Calculated properties

When one Ne atom in glassy Ga2O3 (at one cell's lowest site, centred 2.41 Å from the nearest atom of the undisturbed glass, closest contact Ne to O 2.54 Å) is calculated with PBE0-D3(BJ) on r²SCAN+rVV10 geometries (remark: not checked against measurements; a learned potential made the glass), the incorporation energy relative to the isolated gas species (negative if bound) is 0.28 eV. We ran DFT-r2SCAN on an O atom (bonded to 2 In and 2 Zn; 2.69 Å from the defect) at interstitial H (charge -1; as a hydroxyl; nearest metals Zn at 2.2 Å, In at 2.5 Å, Zn at 2.5 Å, Zn at 2.6 Å and Zn at 2.7 Å) in amorphous InZnO_x (In/Zn = 1/2) (remark: such values missed their lab check; a learned potential made the glass; it may ionize in a larger cell; metals trap two of the electrons, and in HSE06 such forms are almost never as stable as charge +1; includes a lasting rearrangement of the glass) and found that its ¹⁷O C_Q is 2.34 MHz and its quadrupolar asymmetry parameter ηQ is 0.81. When N at an interstitial site in monoclinic zirconia (net spin 1 μB at charge +2 and 0 μB at charge +1) is calculated with DFT-r2SCAN (remark: this method missed its lab check), the trap level Et − Ev (2+/+) is 1.31 eV and the trap depth Ec − Et (2+/+) is 2.84 eV. When an N atom (bonded to 2 C and Si, and to Ta of the surface; one of 2 alike) of intact adsorbed SiH(NMe2)3 on uncovered, distorted (100) face of TaN in its cubic phase (coverage 0.65 per nm²) is calculated with r²SCAN ΔSCF on r²SCAN+rVV10 geometries (remark: not checked against measurements; the thin slab distorts; the surface is metastable, as it has a lower form; the slab is probably too thin, so it may be 0.4 eV off), the initial-state part of the N 1s shift (relative to N bonded to 2 C and Si in gaseous SiH(NMe2)3, after adding the adsorbate-free surface's work function) is 1.43 eV. When a gain peak (mostly the O-H stretch of hydrogen-bonded OH bonded to three Hf) in the infrared difference spectrum (after less before, reacting groups only, field normal to the surface, 20 cm-1 line width) of the step N-H* + HfCl4 → N-HfCl3* + HCl on aminated monoclinic HfO2(001), with 3.8 bridging NH2 and 3.8 bridging OH per nm² (1.1 nm² cell) is calculated with r²SCAN+rVV10 (remark: such values missed their lab check in r2SCAN+rVV10; the product may have lower forms), the harmonic frequency is 3531 cm-1. When the reaction CH3OH* → CH3* + OH* on Ir(111) precovered with 7.8 Cl per nm² (1.03 nm² cell) is calculated with harmonic transition-state theory on RPBE//rev-vdW-DF2 (remark: the layer rearranges into a higher form than its reference, and a lower one may exist; the search may have missed a lower arrangement of the layer; a lower path, on which other bonds change too, may exist), the log10 of the site-normalized backward rate constant in s⁻¹ at unit coverages, 300 °C is -4.8. We ran DFT-r2SCAN on an oxygen vacancy close to the interface between SiO2 and the polar faces of 4H-SiC (model 3) (1.1 Å into the amorphous SiO2 from interface 1, the Si face, (0001), of 4H-SiC against SiO2, at a site bonded to 2 Si) (remark: one site in one model; one charge is only metastable; the same calculation in HSE06 missed its lab check) and found that its ε(0/-1) − E_VBM, 4H-SiC is 3.05 eV. We ran rev-vdW-DF2//r²SCAN+rVV10 on the reaction (O)2ZrCl2* + H2O → (O)2ZrCl(OH)* + HCl (co-reactant's ligand exchange; following O-H* + ZrCl4 → O-ZrCl3* + HCl and then O-H* + O-ZrCl3* → (O)2ZrCl2* + HCl; the grafted Zr is bonded to two O and one OH of the surface) on amorphous SiO2 surface with 4.1 OH groups per square nanometer (1.45 nm² cell) (remark: r2SCAN+rVV10 missed its lab check on barriers; one patch of a glass that a learned potential made) and found that its activation energy from the adsorbed state is 0.87 eV, its transition state energy ETS referenced to the non-interacting reactants is -0.14 eV, its reverse activation energy relative to the adsorbed products is 0.01 eV and its overall ΔE‡ including the desorption step (greatest rise from any state to any that follows it) is 1.38 eV.